First-principles data

Si, Cr_i–C_Si pair, charge 0, spin 2, about Cs symmetry, nucleus: Si with 4 Si at 2.35 to 2.38 Å, 5.02 Å from the atom with the most spin, mean of 2 alike / DD-PBE0 on HSE06 geometries (remark: the isotropic part lacks core polarization) / Si-29 contact hyperfine constant: -5.87 MHz / ²⁹Si anisotropic hyperfine parameter b (with A∥ = a + 2b): -0.45 MHz
4H-SiC (P63mc), P on Si's site next to interstitial N, 4H polytype, charge +1, spin 1/2, on the quasi-cubic site of Si, about C1 symmetry, nucleus: Si with 1 N at 1.72 Å and 3 C at 1.84 to 1.91 Å, 2.53 Å from the atom with the most spin, mean of 2 alike / PBEsol on HSE06 geometries (remark: the isotropic part lacks core polarization) / Si-29 contact hyperfine constant: -72.9 MHz / ²⁹Si anisotropic hyperfine parameter b (with A∥ = a + 2b): -5.04 MHz